Simulation summary

formula & symmetry & case & functional & remark & result \\
\hline
GaAlMg$_{4}$O$_{7}$ & P6$_{3}$/mmc, No. 194 & - & PBEsol & - & mean atomic volume 11.0 Å³ per atom \\
Al$_{5}$Ga$_{3}$PAs$_{7}$ & R3m, No. 160 & pressure: 1.5 GPa & MVS & - & effective mass of electrons 0.34 m0 \\
Al$_{3}$RhMg$_{2}$ & R$\bar{3}$m, No. 166 & - & PBEsol & without LO-TO splitting & highest-frequency Γ mode without LO–TO splitting 464 cm^-1 \\
Al$_{3}$S$_{4}$ & Fd$\bar{3}$m, No. 227 & - & PBEsol & - & E$_{form}$ -0.97 eV/atom \\
Zn2Pb5S5Se2 & Cm & - & WC & doubtful: it includes the strain energy of another functional's geometry & E$_{form}$ -0.52 eV/atom \\
CdNa$_{2}$SiSe$_{3}$Te & Cm, No. 8 & pressure: 0.5 GPa & PBEsol & - & bulk elastic modulus 31 GPa \\
C$_{5}$H$_{6}$O$_{2}$ & P2$_{1}$/c, No. 14 & pressure: 1.5 GPa & r2SCAN+D3(BJ) & without LO-TO splitting & highest-frequency Γ mode without LO–TO splitting 3228 cm^-1 \\
potassium titanium nitride (K2TiN2) & P-3m1 & - & PET-MAD-S 1.6 (machine-learned potential) & - & mean atomic volume 18.6 Å³ per atom \\
GaIr$_{3}$Mg$_{2}$ & R$\bar{3}$m, No. 166 & with the lattice vectors of Mg$_{2}$Co$_{3}$Ga & PBEsol & - & bulk elastic modulus 369 GPa \\
Ta$_{2}$Y$_{3}$N$_{5}$O$_{2}$ & I4/mmm, No. 139 & pressure: 15 GPa & mBJ & doubtful & directionally averaged hole effective mass (harmonic mean) 0.937 m0 \\
NbTaCaBaO$_{6}$ & F$\bar{4}$3m, No. 216 & +3% [001] uniaxial strain & SOGGA & - & density of states within about 0.2 eV of the Fermi energy 0.253 states/eV per atom; energy relative to the unstrained structure 11.08 meV/atom; uniaxial normal stress (compression negative) 8.932 GPa \\
PbBi2Te2Se2 & P2/m & -3% uniaxial strain along [100] & GFN1-xTB (tight binding) & - & energy relative to the unstrained structure 2.899 meV/atom; uniaxial normal stress (compression negative) -1.093 GPa \\
WMo3S6Se2 & Imm2 & - & GFN1-xTB (tight binding) & doubtful: it relaxed to a cell whose proportions differ from the given one's by over 8% & effective mass of electrons 0.82 m0 \\
Zr2GeSb3 & P-4m2 & - & LDA & - & density of states within about 0.2 eV of the Fermi energy 0.370 states/eV per atom \\
Al$_{3}$AgNiCo & I4/mmm, No. 139 & ordering with I4/mmm symmetry, 100% of pairs unlike & r2SCAN & - & density of states within about 0.4 eV of the Fermi energy 0.500 states/eV per atom \\
Al6TeSe2S3 & P3m1 & - & r2SCAN+D4 & - & directionally averaged hole effective mass (harmonic mean) 0.307 m0 \\
ScHf3C2Te2 & P-3m1 & P-3m1 order with 0% unlike pairs & r2SCAN & - & density of states within about 0.4 eV of the Fermi energy 0.263 states/eV per atom; total-energy difference E − E(ordered P3m1) 4.119 meV/atom \\
TlSbF6 & R-3m & started as C2/m & HSE06 & - & E$_{form}$ -2.36 eV/atom \\
PbBe3S3Se & Pmm2 & - & PET-OMat-S (machine-learned potential) & - & mean atomic volume 19.1 Å³ per atom \\
GaRh$_{6}$Nb & P4/mmm, No. 123 & - & PET-OMat-S (machine-learned potential) & - & bulk elastic modulus 224 GPa \\
Ir$_{6}$ZrHf$_{2}$Sc$_{3}$ & Cmmm, No. 65 & - & BEEF-vdW & - & density of states within about 0.4 eV of the Fermi energy 0.613 states/eV per atom \\
hafnium oxide & P4$_{2}$/nmc, No. 137 & +1.6% [110] uniaxial strain, lateral dimensions fixed & AK13 & - & effective mass of electrons 0.90 m0 \\
Ge$_{2}$S$_{2}$SeTe & Cm, No. 8 & with the lattice vectors of Sn$_{2}$S$_{2}$SeTe & rev-vdW-DF2 & - & density of states within about 0.2 eV of the Fermi energy 0.141 states/eV per atom \\
CoTiGe & P$\bar{6}$2m, No. 189 & - & r2SCAN & - & mean atomic volume 13.5 Å³ per atom \\